First-principles data

Calculations on Cs3K2AgSb2 [R-3m, #166] (-1.5% biaxial strain in the (0001) plane) with r²SCAN yield a minimum optical phonon frequency ω_min at the Γ point (imaginary modes negative) of 37.57 cm⁻¹.